Simulation summary

When a pair made of Zr substituting for Al and a N monovacancy in AlN (charge -1, spin 1/2, about Cs symmetry, nucleus: Al with 3 N at 1.92 to 1.95 Å, 2.85 Å from the atom with the most spin, mean of 2 alike) is calculated with r²SCAN on HSE06 geometries (remark: the isotropic part lacks core polarization), the isotropic ²⁷Al hyperfine coupling a is 205 MHz and the axial ²⁷Al hyperfine coupling b (A∥ = a + 2b) is 14.7 MHz.

We ran r²SCAN on HSE06 geometries on a pair made of Zr substituting for Al and interstitial H in alpha-Al2O3 (charge -1, spin 1/2, about C1 symmetry, nucleus: Al with 6 O at 1.85 to 2.01 Å, 3.44 Å from the atom with the most spin) (remark: the isotropic part lacks core polarization) and found that its isotropic ²⁷Al hyperfine coupling a is 16.7 MHz and its axial ²⁷Al hyperfine coupling b (A∥ = a + 2b) is 0.90 MHz.